Calculated properties

HSE06+D3(BJ) gives W2MoS4Te2 [Cm] a calculated lowest direct band-gap energy E$_{dir}$ of 1.849 eV.
BEEF-vdW gives MgCu2SiSe4 [Pmn21] (-0.5% uniaxial strain along [010]) a calculated lowest direct band-gap energy E$_{dir}$ of 1.053 eV.